Calculated properties

When the (010) surface of Cr5Fe3 in Cmmm (3.9 Å film) is calculated with DFT (LDA), the work function is 4.4 eV.
We ran DFT-PBEsol on tetragonal Ti₂TaNi in P4/mmm (remark: doubtful: it relaxed to a cell whose proportions differ from the given one's by over 8%) and found that its density of states within about 0.4 eV of the Fermi level is 1.016 states/eV per atom.
When ruthenium at the titanium position in rhombohedral BaTiO₃ (on 1 of 9 sublattice sites) is calculated with PET-OMat-S (machine-learned potential), the substitution energy is 6.7 eV.
When a neutral oxygen-site vacancy (next to 1 Si) in tetragonal SnGeSi₂O₈ in P4̄ (calculated in a cell of 24 atoms) is calculated with DFT-PBEsol, the calculated widest gap near the Fermi level is 3.577 eV and the calculated gap between filled and empty levels is 3.577 eV.
When the (11-20) surface of SrCa2Te3 in P-3m1 (13.6 Å film) is calculated with hybrid DFT (HSE06), the electron affinity is 2.4 eV.
We ran DFT (LDA) on the (001) surface of orthorhombic IrAg₂Zn₈ in Immm (film 11.3 angstroms in thickness) (remark: doubtful) and found that its density of states within about 0.2 eV of the Fermi level is 0.328 states/eV per atom.
When monoclinic CuTi₂Si₂ in C2/m is calculated with PET-OMat-S (machine-learned potential), the bulk modulus is 147 GPa.
We ran DFT-PBEsol on neutral tin on the tellurium site (site 4 of 4) in hexagonal Zr₃SnTe₈ in P6₃mc (calculated in a cell of 24 atoms) and found that its density of states within about 0.4 eV of the Fermi level is 0.451 states/eV per atom.
When orthorhombic Co₃NiCu₃ in Imm2 is calculated with BEEF-vdW, the density of states within about 0.2 eV of the Fermi level is 0.826 states/eV per atom, the spin polarisation near the Fermi level is -60.57 % and the largest spin moment on one atom is 1.672 μB.
We ran r2SCAN+D3(BJ) on germanium at the sulfur position in chalcopyrite CuAlS₂ (on 1 of 16 sublattice sites) (remark: doubtful) and found that its net spin moment of the cell is 0.222 μB and its largest spin moment on one atom is 0.051 μB.
We ran DFT (r2SCAN) on orthorhombic MnCo₃B₂ in Fmm2 and found that its density of states within about 0.2 eV of the Fermi level is 0.522 states/eV per atom, its spin polarisation near the Fermi level is -21.19 % and its largest spin moment on one atom is 2.919 μB.
We ran MACE-MPA-0 (machine-learned potential) on germanium at the carbon position (site 5 of 6) in trigonal HfTa₂Nb₃C₆ in P3m1 (on 1 of 24 sublattice sites) and found that its substitution energy is 3.0 eV.
We ran DFT-PBEsol on the (110) surface of monoclinic Rb₂Cd₂SSe₂ in C2/m (film 8.1 angstroms in thickness) and found that its ionization energy is 4.3 eV.
When monoclinic InGeTe₃ in P2₁/m is calculated with PET-OMAD-S (machine-learned potential), the volume is 30 Å³/atom.
When lithium at the platinum position (next to 3 Pt and 3 Te) in mitrofanovite Pt₃Te₄ (on 1 of 12 sublattice sites) is calculated with hybrid DFT (HSE06), the substitution energy is 1.0 eV.
When the (110) surface of quaternary Heusler TiFeCoSn (film 4.2 angstroms in thickness) is calculated with r2SCAN+rVV10 (remark: doubtful), the work function is 4.4 eV.
We ran hybrid DFT (HSE06) on the (110) surface of monoclinic Zr₄ZnIn in C2/m (film 3.6 angstroms in thickness) and found that its calculated band gap is 0.0 eV.
When a two-dimensional (2D) nanosheet of monoclinic NbW₂S₅Te in Cm (1 layer thick) is calculated with DFT (r2SCAN), the calculated band gap is 0.0 eV.
We ran MS-B86bl on the (100) surface of tetragonal CsAgBr₂ in P4/nmm (film 10.4 angstroms in thickness) and found that its ionization energy is 5.3 eV.
We ran hybrid DFT (HSE06) on tetragonal Zr₂Ni₂Sn in P4₂/mnm and found that its calculated band gap is 0.0 eV.
We ran DFT (r2SCAN) on the (101̄0) surface of hexagonal Mg₃La₃PdAu₂ in P6̄2m (film 13.4 angstroms in thickness) and found that its density of states within about 0.2 eV of the Fermi level is 0.906 states/eV per atom.
We ran DFT (LDA) on platinum at the rhodium position in tetragonal CdRh₂O₄ in I4₁/amd (on 1 of 8 sublattice sites) (remark: doubtful: it includes the strain energy of another functional's geometry) and found that its substitution energy is 1.7 eV.
When vanadium at the tungsten position (next to 5 S and 1 Te) in a sheet of ordered WS₁.₅Te₀.₅ (on 1 of 12 sublattice sites) is calculated with HISS, the calculated widest gap near the Fermi level is 0.700 eV, the calculated gap between filled and empty levels is 0.685 eV, the net spin moment of the cell is 1 μB and the largest spin moment on one atom is 1.517 μB.
We ran HSEsol on a neutral N interstitial in Pd3NiCu2 in P4/mmm (24-atom cell) and found that its net spin moment of the cell is 2.753 μB and its largest spin moment on one atom is 1.290 μB.
When rhombohedral KNa₂Au₃P₂ in R3̄m is calculated with DFT (r2SCAN), the shear modulus (Hill average) is 12.45 GPa, the Young's modulus (Hill average) is 33.35 GPa, the elastic constant C11 is 45.93 GPa, the elastic constant C12 is 26.71 GPa, the elastic constant C13 is 25.06 GPa and the elastic constant C33 is 70.26 GPa.
When neutral antimony on the indium site in orthorhombic InAlPSb in Pmc2₁ (calculated in a cell of 32 atoms) is calculated with r2SCAN50, the calculated widest gap near the Fermi level is 2.766 eV and the calculated gap between filled and empty levels is 2.766 eV.
When triclinic Bi₆As₂SbS₁₁ in P1 (distant pair) is calculated with DFT (r2SCAN) (remark: doubtful: it includes the strain energy of another functional's geometry), the interaction energy of the pair (negative for attraction) is -1.999 eV.
When a neutral indium-site vacancy (site 1 of 3) in orthorhombic In₅GaP₄Sb₂ in C222 (24-atom supercell, elemental reference states) is calculated with DFT-PBEsol (remark: doubtful: it relaxed to a cell whose proportions differ from the given one's by over 8%), the formation energy is 2.1 eV.
When Fe5Al2Si in Fmmm is calculated with PBEsol+DMFT, the largest lasting moment of a d shell in the paramagnet is 2.050 μB and the largest instantaneous moment of a d shell is 2.418 μB.
When the (100) surface of MgPt2Ni in I4/mmm (5.9 Å film) is calculated with DFT-PBEsol, the work function is 4.7 eV.
We ran PET-OMat-S (machine-learned potential) on monoclinic Na₃SbCo₂O₆ in C2/m (remark: doubtful: the cell is unstable against strain in DFT) and found that its shear modulus (Hill average) is 58.08 GPa, its Young's modulus (Hill average) is 145.4 GPa, its Poisson's ratio (Hill average) is 0.252, its longitudinal speed of sound in a polycrystal is 5.988 km/s, its transverse speed of sound in a polycrystal is 3.449 km/s and its elastic Debye temperature is 505.6 K.
When lanthanum at the calcium position in hexagonal CaC₆ in P6₃/mmc (on 1 of 8 sublattice sites) is calculated with hybrid DFT (HSE06), the density of states within about 0.4 eV of the Fermi level is 0.175 states/eV per atom.